DFT results

Br-terminated Si(100)-(2×1) (one Br per dimer atom), one impact of a neutral 25 eV Ar atom, incident along the normal, on a line that passes 0.53 Å from Si 2.5 Å below the top and 1.39 Å from Si 3.8 Å below the top, slab at 0 K, depths below the host's highest atom, negative above it
functional: r2SCAN molecular dynamics
remark: one trajectory, not a mean
rise in potential energy 1.2 fs into the simulation: -0.03 eV
rise in potential energy 7.1 fs into the simulation: 0.01 eV
rise in potential energy 13 fs into the simulation: 0.38 eV
rise in potential energy 19 fs into the simulation: 1.55 eV
rise in potential energy 25.2 fs into the simulation: 3.14 eV
rise in potential energy 31.6 fs into the simulation: 3.19 eV